Calculated properties

Rb3NiO2 (space group P41212) was studied in r2SCAN, where its depth of the opposite-spin VBM below the overall VBM equals 0.49 eV and its onset of opposite-spin states above the bottom of the conduction band equals 0.38 eV.
trigonal CaInUCl₆ (space group P3̄1c, trigonal) was studied in r²SCAN+U, where its depth of the opposite-spin VBM below the overall VBM equals 1.67 eV and its onset of opposite-spin states above the bottom of the conduction band equals 0.28 eV.
triclinic CoSn₂V₃(PO₄)₆ (space group P1, triclinic) was studied in r²SCAN+U, where its depth of the opposite-spin VBM below the overall VBM equals 0.29 eV and its onset of opposite-spin states above the bottom of the conduction band equals 0.83 eV.
Within r²SCAN+U, triclinic Fe₅Nb(PO₄)₆ (space group P1, triclinic) is found to have a depth of the opposite-spin VBM below the overall VBM of 0.45 eV and an onset of opposite-spin states above the bottom of the conduction band of 0.19 eV.
CdCr2(P2O7)2 (space group P-1) was studied in r²SCAN+U, where its depth of the opposite-spin VBM below the overall VBM equals 1.07 eV and its onset of opposite-spin states above the bottom of the conduction band equals 0.09 eV.
PuHfF7 (space group P21) was studied in r²SCAN+U, where its depth of the opposite-spin VBM below the overall VBM equals 4.11 eV and its onset of opposite-spin states above the bottom of the conduction band equals 1.56 eV.
Within r²SCAN+rVV10, monoclinic K₂Pu₂SnS₆ (space group C2/m, monoclinic) is found to have a depth of the opposite-spin VBM below the overall VBM of 1.72 eV and an onset of opposite-spin states above the bottom of the conduction band of 0.27 eV.
Within r²SCAN+rVV10, orthorhombic FrCuPuS₃ (space group Cmcm, orthorhombic) is found to have a depth of the opposite-spin VBM below the overall VBM of 0.39 eV and an onset of opposite-spin states above the bottom of the conduction band of 1.32 eV.